Compound  Case  Method  Remark  Binding energy Eb of the zinc 2p3/2 level with respect to the vacuum level of the surface without adsorbates (calibrated to one measured line) [eV]
bare wurtzite ZnO(10-10)  surface Zn atom (bonded to H and 3 O; 0.3 Å above the adsorbate-free surface's top heavy atom) beside reacted GeH4 (split into GeH3 (on O) and H (on Zn)), coverage 0.75 per nm²  r2SCAN ΔSCF on r2SCAN+rVV10 geometries  its lab check passed, but had no case like this; its calibration, in a metal, may not carry over; other products may be lower  1026.51